Simulation summary

formula & case & functional & remark & quadrupole coupling C_Q of ¹¹⁵In [MHz] \\
\hline
InGaZnO4 (amorphous) & In atom (bonded to 6 O; 3.63 Å from the defect) at an O vacancy (charge 0; the missing O was bonded to 3 In and 1 Zn; nearest metals In at 1.3 Å, In at 2.1 Å, Zn at 2.2 Å, In at 2.9 Å and Ga at 3.0 Å) & HSE06 on r2SCAN geometries & such values missed their lab check, which had only other elements; a learned potential made the glass & 167 \\